Simulation summary

r2SCAN+U gives BaMnTcO₆ in P312, no. 149 an electron density of states mass of 8.1 m_e, an effective density of conduction states at 300 K of 5.8e+20 per cm³, a distance to the next conduction band of its spin of 0.00 eV, a hole mass of 42 m_e, a hole density of states mass of 28 m_e and an effective density of valence states at 300 K of 3.7e+21 per cm³.